Compound  Space group  Method  Polarisation switching energy barrier Eb [meV atom⁻¹]
Ag3GeS3Cl  P21  r2SCAN+rVV10, an upper bound  100.6